Computed values

## gaseous TaS, name: tantalum monosulfide
ωB97X-D3(BJ) results
remark: a ground state's spin is unsure
Hirshfeld charge on the Ta atom: 0.26 e
Hirshfeld charge on the S atom: -0.26 e
Hirshfeld spin population on the Ta atom: 1.05
Hirshfeld spin population on the S atom: -0.05

## gaseous TaMe4, name: tetramethyltantalum
ωB97X-D3(BJ) results
remark: a structure keeps a stray imaginary mode
Hirshfeld charge on the Ta atom: 0.65 e
Hirshfeld charge on each methyl ligand: -0.16 e
Hirshfeld spin population on the Ta atom: 0.83
Hirshfeld spin population on each methyl ligand: 0.04

## gaseous Ta(CF3)F4⁺, doublet, cation of: tetrafluoro(trifluoromethyl)tantalum
ωB97X-D3(BJ) results
Hirshfeld charge on the Ta atom: 1.21 e
Hirshfeld charge on the trifluoromethyl ligand: 0.28 e
least positive Hirshfeld charge on one lone F on the central Ta: -0.13 e
most positive Hirshfeld charge on one lone F on the central Ta: -0.11 e
Hirshfeld spin population on the Ta atom: 0.01
Hirshfeld spin population on the trifluoromethyl ligand: 0.99

## gaseous TaOBr⁻, doublet, anion of: bromooxotantalum
ωB97X-D3(BJ) results
Hirshfeld charge on the Ta atom: -0.13 e
Hirshfeld charge on the O atom: -0.49 e
Hirshfeld charge on the Br atom: -0.38 e
Hirshfeld spin population on the Ta atom: 0.99
Hirshfeld spin population on the O atom: -0.02
Hirshfeld spin population on the Br atom: 0.03

## gaseous TaF3Cl⁻, singlet, anion of: chlorotrifluorotantalum
ωB97X-D3(BJ) results
Hirshfeld charge on the Ta atom: 0.22 e
Hirshfeld charge on each F atom: -0.30 e
Hirshfeld charge on the Cl atom: -0.34 e

## gaseous TaEtCl2, name: dichloro(ethyl)tantalum
ωB97X-D3(BJ) results
remark: a ground state's spin is unsure
Hirshfeld charge on the Ta atom: 0.49 e
Hirshfeld charge on the ethyl ligand: -0.15 e
Hirshfeld charge on each Cl atom: -0.17 e
Hirshfeld spin population on the Ta atom: 1.83
Hirshfeld spin population on the ethyl ligand: 0.10
Hirshfeld spin population on each Cl atom: 0.02

## gaseous TaF2⁻, triplet, anion of: tantalum difluoride
ωB97X-D3(BJ) results
remark: a ground state's spin is unsure
Hirshfeld charge on the Ta atom: -0.35 e
Hirshfeld charge on each F atom: -0.33 e
Hirshfeld spin population on the Ta atom: 2.00
Hirshfeld spin population on each F atom: 0.00

## gaseous TaF4(NHtBu)⁺, doublet, cation of: (tert-butylamido)tetrafluorotantalum
ωB97X-D3(BJ) results
remark: the ion is at best metastable
Hirshfeld charge on the Ta atom: 1.06 e
least positive Hirshfeld charge on one F atom: -0.18 e
most positive Hirshfeld charge on one F atom: -0.13 e
Hirshfeld charge on the tert-butylamido ligand: 0.57 e
Hirshfeld spin population on the Ta atom: 0.01
lowest Hirshfeld spin population on one F atom: 0.00